Simulation summary

cubic Fe3IrN [Pm-3m, #221] | r²SCAN-L | net spin moment: 1.75 Bohr magnetons per atom
trigonal Fe3Co2 [P-3m1, #164] | DFT (PBEsol) | density: 7.743 g/cm3 | mean nearest-neighbor separation: 2.323 Å | lattice constant a: 3.858 Å | unit-cell edge length c: 4.749 Å | ⟨d⟩ from the Co site to its 11 NNs: 2.462 Å